DFT results

GGA-PBE gives a neutral Zr vacancy in a sheet of zirconium(IV) sulfide (36-site supercell) an electron affinity (EA) of 5.23 eV.
PET-OMat-S+D3(BJ) (machine-learned potential) predicts that Bi2ScSbS3Te3 in #8 has an incompressibility of 28 GPa.